First-principles data

crystal	space group	system	method	remark	result
Rb2AgRhCl6	-	(10-10) surface slab, about 12 Å thick (on the ordered crystal's own axes)	r2SCAN	-	electron affinity 3.38 eV
tetragonal V5WRu4(110) slab	P4/mmm	4.2 Å film	r2SCAN+SOC	doubtful: it includes the strain energy of another functional's geometry	E_surf 2.65 J/m²
MgTe	F-43m	P substituting for Te, 1 in 16	BEEF-vdW	doubtful: it includes the strain energy of another functional's geometry	energy of substitution 2.02 eV
monoclinic Pb4SnSSe4(010) slab	C2/m	6.4 Å film	PBEsol	-	theoretical Eg 0.00 eV
SrPd4Si2	P42/mnm	-	PET-OMAD-S (machine-learned potential)	-	volume 16.6 A^3/atom
hexagonal Ca3IrAl3Si2(10-10) slab	P-62m	11.8 Å film	rev-vdW-DF2	doubtful: it includes the strain energy of another functional's geometry	E_surf 1.18 J/m²
triclinic ordered MoVS3.5Se0.5	P1	-	rev-vdW-DF2	-	density of states within about 0.4 eV of the Fermi energy 0.570 states/eV per atom
Ti2ZrMoC4	R3m	-	HSE06	-	density of states within about 0.4 eV of the Fermi energy 0.192 states/eV per atom
Pd4As	P-421c	(101) surface, 7.6 Å film	WC	doubtful: it includes the strain energy of another functional's geometry	E_surf 1.59 J/m²
ScAu	Pm-3m	(110) surface, 9.5 Å film	r2SCAN	doubtful: the cells may differ in a second way, such as a distortion that only some of them made, so their differences needn't come from the stated change	average nearest-neighbour interatomic distance 2.828 Å; separation of the closest pair of atoms 2.803 Å
tetragonal CsCdBrCl2	P4/mmm	-	LAK	-	volume 31.5 A^3/atom
rhombohedral KInSbH	R3m	-	PBEsol	-	formation energy per atom -0.26 eV/atom
triclinic ordered FeSi4As1.5P2.5	P1	-	r2SCAN	-	strong optical absorption onset E_onset at 10 μm⁻¹ 2.048 eV; spectral reflectance at 589 nm 44.72 %; refractive index n (λ = 589 nm) 4.967; refractive index n (λ = 193 nm) 1.595; extinction coefficient κ (λ = 193 nm) 3.134
monoclinic Zr5NbC5	C2/m	Na-for-Zr substitution (site 1 of 3), 1 in 15	PBEsol	doubtful: it relaxed to a cell whose proportions differ from the given one's by over 8%	energy of substitution 3.87 eV
trigonal TiTa6Nb2	P-3m1	-	MACE-MPA-0 (machine-learned potential)	-	formation energy per atom 0.02 eV/atom
SrNi4P2	Cmmm	(100) surface, 9.7 Å film	PBEsol	-	density of states within about 0.2 eV of the Fermi energy 0.774 states/eV per atom